Computed values

formula, system, theory, remark, result
pristine (10-10) face of AlN, "ordered monolayer of C6H6O (R-OH → RO* + H*, R = phenyl, H* on a surface anion)", r²SCAN+rVV10 on rev-vdW-DF2 geometries, this kind of calculation missed its lab check, "optimal packing density among 2.59, 3.24 and 4.32 (lowest energy per molecule) 3.24 molecules/nm²"
bare Al(111), "ordered monolayer of the sulfonic acid C4H10O3S (R-SO3H → RSO3* + ½ H2, R = butyl)", rev-vdW-DF2, this kind of calculation missed its lab check, "optimal packing density among 3.63, 4.15 and 4.84 (lowest energy per molecule) 4.15 molecules/nm²"